DFT results

* (100)-oriented tetragonal Rb2NaMnF6 surface (space group I4/mmm), slab thickness = 5.9 Å: GGA-PBEsol largest spin moment on one atom 3.274 μB
* tetragonal SnS2 (space group I41/amd), substitutional Ge impurity at the S site (Ge_S), 1/16 substitution: DD-RSH-CAM largest spin moment on one atom 0.000 μB
* tetragonal Cs2MnF2Cl4 (space group I4/mmm): HSE largest spin moment on one atom 2.833 μB
* cotunnite HfO2, substitutional Co impurity at the Hf site (Co_Hf), 12.5% Co doping: r²SCAN largest spin moment on one atom 3.119 μB
* Cs6OTe2 (space group Fm-3m), As substituting for Te, 25% As: HSE (remark: doubtful: differences from other cells or methods may come from unequal k-meshes, smearings or other settings) largest spin moment on one atom 0.392 μB
* rhombohedral HgRhF6 (space group R-3): AK13 largest spin moment on one atom 0.668 μB
* (010)-oriented monoclinic Ag3MnF7 surface (space group Cm), slab thickness = 7.1 Å: HSE largest spin moment on one atom 2.677 μB
* monoclinic Mg6Cd9BiSe14 (space group Cm): r²SCAN largest spin moment on one atom 0.290 μB
* (100)-oriented tetragonal Sr2CuCrO3S surface (space group P4/nmm), slab thickness = 9.7 Å: r2SCAN+rVV10 largest spin moment on one atom 2.454 μB
* (0001)-oriented trigonal Ru2Co surface (space group P-3m1), slab thickness = 18.9 Å: MS-B86bl largest spin moment on one atom 1.731 μB
* trigonal SrFeO6I (space group P312): r²SCAN (remark: not the ground state) largest spin moment on one atom 4.056 μB
* triclinic LiNiSO4F (space group P-1): PBEsol+U largest spin moment on one atom 1.772 μB
* Sr15TaO16 (space group Im-3m): r²SCAN (remark: doubtful) largest spin moment on one atom 0.086 μB
* (010)-oriented monoclinic GdO2 surface (space group C2/m), slab thickness = 7.8 Å: GGA-PBEsol largest spin moment on one atom 6.834 μB
* monoclinic CsCaMnCl6 (space group C2): r2SCAN+rVV10 largest spin moment on one atom 3.760 μB
* MoIr, (110) film, about 10 Å thick ({100} on the underlying cubic axes), with Co for the outermost Ir: vdW-DF-cx (remark: doubtful) largest spin moment on one atom 0.616 μB